formula, space group, case, method, result
DyH2Br, R-3m, -, r2SCAN+rVV10, V_zz(Br) 3.98 ×10²¹ V/m²; η of the EFG at Br 0.00; unsigned quadrupole coupling constant (QCC) of Br 29.7 MHz; frequency of the uppermost Br NQR line 14.9 MHz
Y₂ZnAl₃, P6₃/mmc, -, r²SCAN, volume-specific absorption cross-section σ_abs/V of a small sphere in H₂O (400–700 nm) 13 μm²/μm³; volume-specific absorption cross-section σ_abs/V of a small sphere in H₂O (700–1350 nm) 6.0 μm²/μm³
NiCu₅Zn₆, Cmmm, -, r²SCAN, interband ε_2 at 3 eV 9.2; interband ε_2 at 5 eV 6.8
Mn₃Ti(PO₄)₄, Pm, -, HSE, calculated min. direct gap 1.61 eV
Mn2PdCl8, C2/m, -, r2SCAN+U+rVV10, shortest Mn–Cl bond length 2.20 Å; shortest Pd–Cl bond length 2.31 Å
BaSrIn₂, Pmm2, -, r²SCAN, real part of the dielectric function at 633 nm 0.91; imaginary part of the relative permittivity at 633 nm 19
Ba₃Zr₂O₆, I4/mmm, -, r²SCAN, interband ε_2 at 3 eV 1.0; interband ε_2 at 5 eV 2.6
KNiNpS₃, Cmcm, -, r²SCAN, shortest Ni–S bond length 2.27 Å; shortest Np–S bond length 2.70 Å; shortest K–S bond length 3.26 Å
Sr₄IrGa, C2/c, -, r²SCAN, occupation n_5d per Ir atom 8.8; mean energy of the filled iridium 5d states measured from the Fermi level -1.97 eV; occupation n_4s per Ga atom 1.7; mean energy of the filled gallium 4s states measured from the Fermi level -5.64 eV; occupation n_4p per Ga atom 3.4; mean energy of the filled gallium 4p states measured from the Fermi level -0.87 eV
ScMg₄Zn₅, P4/mmm, -, r²SCAN, on-site magnetic moment m_Sc 0.23 μ_B
Sr2Ca4Bi3F2, I4/mmm, -, r2SCAN+rVV10, density of states at the Fermi level with spin-orbit coupling 0.50 per eV per atom
Lu₅Y₃O₁₂, I2₁2₁2₁, -, r2SCAN+SOC, energy separation of the spin-split valence bands 11 meV; valence-band spin-splitting constant 0.11 eV Å; conduction-electron spin splitting 0.00 meV
NaNi(CO3)(SO4), P21, -, r2SCAN+U, electron effective mass m* 29.00 mₑ
La5MgZn4, P4/mmm, -, r²SCAN, occupation n_5d per La atom 2.7; mean energy of the filled lanthanum 5d states measured from the Fermi level -1.44 eV; occupation n_4f per La atom 0.1; mean energy of the filled lanthanum 4f states measured from the Fermi level -0.87 eV; occupation n_3d per Zn atom 9.9; mean energy of the filled zinc 3d states measured from the Fermi level -7.15 eV
Y₂ZnIn, P4/mmm, -, r²SCAN, volume-specific absorption cross-section σ_abs/V of a small sphere in H₂O (400–700 nm) 14 μm²/μm³; volume-specific absorption cross-section σ_abs/V of a small sphere in H₂O (700–1350 nm) 3.6 μm²/μm³
Cs₃Sb₂Br₉, P3̄m1, Sb-121 Mossbauer data, r2SCAN+rVV10, isomer shift at Sb nuclei (InSb standard) -8.65 mm/s; Sb quadrupole interaction eQV_zz 1.74 mm/s; V_zz(Sb) -3.97 ×10²¹ V/m²; η of the EFG at Sb 0.00
SrCrTeO₆, P312, -, r²SCAN, mean atoms-in-molecules (AIM) charge on Sr 1.72 e; mean atoms-in-molecules (AIM) charge on Cr 2.07 e; mean atoms-in-molecules (AIM) charge on Te 3.40 e; mean atoms-in-molecules (AIM) charge on O -1.20 e
Ag8Sn3, C2/m, -, r²SCAN, volume-specific absorption cross-section σ_abs/V of a small sphere in H₂O (400–700 nm) 16 μm²/μm³; volume-specific absorption cross-section σ_abs/V of a small sphere in H₂O (700–1350 nm) 3.0 μm²/μm³
InTeS₂, R3̄m, -, r2SCAN+rVV10, C11 69.1 GPa; C12 56.9 GPa; C13 38.6 GPa; C33 221 GPa; C44 3.0 GPa; C14 2.9 GPa
EuRhGe₃, I4mm, -, r²SCAN, unscreened plasma frequency 3.37 eV; root-mean-square Fermi velocity 4.32 ×10⁵ m/s; resistivity–mean free path product (ρλ) 19.7 ×10⁻¹⁶ Ω m²; minimum plasma frequency 3.17 eV; maximum plasma frequency 3.73 eV; resistivity scaling figure of merit ρλ for the best axis 15.7 ×10⁻¹⁶ Ω m²
Ba₂GaSbS₅, Pnma, -, HSE, calculated min. direct gap 3.06 eV; calculated fundamental gap including spin–orbit effects 2.99 eV; calculated minimum direct band gap with spin-orbit coupling 2.99 eV
RbTlMgF₄, I4mm, -, r2SCAN shifted to the HSE06 gap, static refractive index n(0) 1.65; ε_∞ 2.71; 589 nm refractive index 1.67; optical anisotropy Δn in the long-wavelength limit 0.025; birefringence (λ = 589 nm) 0.031; Abbe number 37
Ag₂SbPS₄, Cm, Sb-121 Mossbauer data, r²SCAN, isomer shift at Sb nuclei (InSb standard) -5.67 mm/s; Sb quadrupole interaction eQV_zz 9.83 mm/s; V_zz(Sb) -22.4 ×10²¹ V/m²; η of the EFG at Sb 0.14
AcRhPO, P4/nmm, -, r²SCAN, average Bader volume of Ac 22.4 Å3; average Bader volume of Rh 17.8 Å3; average Bader volume of P 20.6 Å3; average Bader volume of O 14.1 Å3